Simulation summary

ordered Ba0.5Sr0.5 (Cmmm), (010) slab, 16.8 Å thin film
functional: DFT (PBEsol)
density of states N(E) averaged over approximately E_F ± 0.2 eV: 1.173 states/eV per atom

As2BaCr2 (I4/mmm), (101) slab, 11.8 Å thin film
functional: DFT (PBEsol)
remark: not the ground state
density of states N(E) averaged over approximately E_F ± 0.2 eV: 0.707 states/eV per atom
degree of spin polarisation around E_F: -13.47 %
largest atomic spin magnetic moment: 3.095 μ_B

MnP-type NiSi (Pnma), (110) slab, 4.2 Å thin film
functional: vdW-DF2
remark: doubtful
density of states N(E) averaged over approximately E_F ± 0.2 eV: 0.431 states/eV per atom

ordered Ta0.5Nb0.5N, film, in (10-10) orientation,, thickness: approx. 10 Å
functional: DFT (PBEsol)
density of states N(E) averaged over approximately E_F ± 0.2 eV: 0.408 states/eV per atom